DFT results

3C-silicon carbide in F-43m, no. 216, Ni atom occupying a Si lattice site (Ni_Si), overall spin moment 0 μB when the defect charge is +2, 1 μB when it is +1 by DD-r2SCAN (remark: such values missed their lab check) → emission linewidth at 0 K for electron capture by the +2 charge state 0.34 eV
beta-silicon nitride in P6_3/m, no. 176, missing Si atom (V_Si), overall spin moment 1 μB when the defect charge is -3, 0 μB when it is -4 by DD-r2SCAN (remark: an unsure charge correction; such values missed their lab check) → emission linewidth at 0 K for electron capture by the -3 charge state 0.65 eV, emission linewidth at 0 K for hole capture by the -4 charge state 0.59 eV
monoclinic hafnium oxide in P2_1/c, no. 14, Mn atom occupying a Hf lattice site (Mn_Hf), overall spin moment 3 μB when the defect charge is 0, 4 μB when it is -1 by DD-r2SCAN (remark: such values missed their lab check) → emission linewidth at 0 K for electron capture by the 0 charge state 0.62 eV